## (10-10) surface of wurtzite ZnO, originally clean, then Cl-substituted (O replaced by 2 Cl, 1.5 per nm²), recoil ejection of ZnCl from the surface, 6.541 eV recoil along the outward surface normal applied to ZnCl as a unit, bridging ligands included, 2 Zn-O, 1 Zn-Cl and 2 Cl-Zn surface bonds, Zn 2.85 Å beneath the topmost atom, 1.34 nm² supercell, T = 0 K, single MD trajectory, fragment taken as the kicked atoms with any ligands carried along, less any that detached
r2SCAN molecular dynamics results
rise of the leaving fragment at t = 15.69 fs: 0.54 angstrom
rise of the leaving fragment at t = 33.17 fs: 1.06 angstrom
rise of the leaving fragment at t = 51.17 fs: 1.52 angstrom
rise of the leaving fragment at t = 72.17 fs: 2.00 angstrom
rise of the leaving fragment at t = 99.17 fs: 2.51 angstrom
rise of the leaving fragment at t = 129.17 fs: 3.00 angstrom

## reconstructed OH-terminated amorphous InGaZnO4 after substitution of OH by F at an areal density of 3.4 nm⁻², recoil ejection of InF from the surface, InF given 8.959 eV along the outward surface normal as one unit, bound by 4 In-O and 1 In-F bonds, In 1.99 Å beneath the top atom, 1.16 nm² cell, T = 0 K, one MD run, leaving fragment counted as the kicked atoms and any ligands that stayed on them, without those that detached
r2SCAN molecular dynamics results
remark: may be off, as the trajectory didn't conserve energy well; a learned potential made the glass
rise of the leaving fragment at t = 14.8 fs: 0.52 angstrom
rise of the leaving fragment at t = 31.3 fs: 1.04 angstrom
rise of the leaving fragment at t = 47.8 fs: 1.50 angstrom
rise of the leaving fragment at t = 70.3 fs: 2.03 angstrom
rise of the leaving fragment at t = 95.8 fs: 2.51 angstrom
rise of the leaving fragment at t = 133.3 fs: 3.01 angstrom

## H-modified Mo(110) (28.6 H nm⁻² added to the bare surface), recoil ejection of MoH2 from the surface, kick along the outward normal to the group MoH2 as a whole, which has 6 Mo-Mo and 5 Mo-H bonds to the surface and whose Mo lies 1.59 Å below the highest atom, 0.84 nm² cell at 0 K, one trajectory after a recoil of 6.639 eV, the departing fragment being the kicked atoms with any ligands that hung on them, less any that have broken away
r2SCAN molecular dynamics results
rise of the leaving fragment at t = 193.99 fs: 3.51 angstrom